Formula & Symmetry & Case & Functional & Result & measured \\
\hline
CuAl2O4 & I41/amd & - & r2SCAN+U+rVV10 & largest atomic moment 0.75 μB; magnetisation 0.00 T; lead of parallel spins over the best other order -4 meV per magnetic atom & - \\
Sc$_{9}$B$_{6}$N$_{4}$H$_{4}$ & P3m1 & - & r²SCAN & bulk modulus 151 GPa & - \\
VSb2I2 & P-3m1 & - & r2SCAN+D3 & shear modulus 13 GPa; Young's modulus 33 GPa & - \\
Zr$_{5}$AgIn$_{2}$ intermetallic & Cmmm & (221) slab & r²SCAN & work function 4.06 eV & - \\
CuF$_{2}$ (copper fluoride) & Pnnm & - & r2SCAN+rVV10 & bulk modulus 55 GPa & - \\
In4SiTe3Se & Pa-3 & - & HSE & computed least direct gap 1.55 eV & - \\
tetragonal La1 Mg1 O6 Ta1 Zn1 & P42/n, tetragonal & (102)-oriented surface & r²SCAN & surface energy 1.42 J/m2 & - \\
Fe$_{4}$As$_{2}$O$_{9}$ & P321 & - & r2SCAN+U & computed least direct gap 2.08 eV & - \\
Sr$_{4}$La$_{5}$In$_{5}$Ta$_{2}$O$_{24}$ & P-1 & - & r2SCAN with spin-orbit coupling, ΔSCF scaled to measurement & energy of Bi³⁺'s A band in absorption 3.27 eV & - \\
MgSn2O5 & Cmcm & - & HSE & computed band gap 3.67 eV & - \\
hollandite TiO2 & I4/m & - & HSE & computed band gap 4.24 eV & TiO2 (phase not stated): band gap = 3.2 eV \\
K$_{2}$ZnZrSe$_{4}$ (potassium zinc zirconium selenide) & Fddd & - & r2SCAN+rVV10 & energy of formation -1.32 eV/atom & - \\